First-principles data

orthorhombic HLiO₃Zn₂ in Cmc2₁, No. 36 was studied in r2SCAN+D4, where its enthalpy of formation equals -1.60 eV atom⁻¹. rhombohedral O₂₂P₆PdSb₂ in R3̄, No. 148 was studied in r2SCAN+rVV10, where its bulk elastic modulus equals 62 GPa. Within DFT-r2SCAN, Ta2AlC in R-3m is found to have a V/N of 15.0 Å^3/atom. Within DFT-r2SCAN, tetragonal Na₂O₄Sr in I4̄2d, No. 122 is found to have a V/N of 15.0 Å^3/atom. trigonal GaLiS₂ in P3m1, No. 156 was studied in r2SCAN, averaged at 300 K, over all directions, where its average hole effective mass equals 1.82 m_0. Within LAK, triclinic Ca₂O₈Zr₃ in P1̄, No. 2 is found to have an enthalpy of formation of -3.60 eV atom⁻¹. Within r2SCAN+rVV10, the (100) face of orthorhombic O₃RhY in Pnma, No. 62 (remark: about 1.1 eV less on a face of like energy) is found to have an ionisation potential from a semi-local functional of 4.91 eV and an electron affinity (semilocal DFT) of 3.71 eV. Within DFT-r2SCAN, tetragonal ordered Mg₀.₅Zn₀.₅O in P4/mmm, No. 123 is found to have an enthalpy of formation of -2.27 eV atom⁻¹.